ZnPbSn2P3Sb (P1), ε_biax = -1% in the (100) plane | PET-OMAD-S (machine-learned potential) (remark: without LO-TO splitting) | highest zone-center phonon 328 cm⁻¹
CsRb2SbF6 (R3) | r2SCAN (remark: without LO-TO splitting) | highest zone-center phonon 463 cm⁻¹